First-principles data

When V replacing Si at a full screw dislocation in Si in Fd3̄m (Burgers vector 1/2⟨110⟩, line along ⟨110⟩, core structure: glide set, reconstructed with a double period, one defect per 15.4 Å of line) is calculated with r2SCAN meta-GGA, the V nearest-neighbour distance at the dislocation core (q = -1) is 2.35 Å, the Löwdin atomic charge of V at the dislocation core (defect charge state -1) is 0.69 e, the Hirshfeld-projected atomic moment of vanadium at the dislocation core for defect charge -1 is 1.80 μ_B, the core-centre distance of the minimum-energy site, charge -1 is 0.7 Å and the excess Voronoi volume, in the undecorated dislocation core, of the lowest-energy site for defect charge -1 is 4.5 %.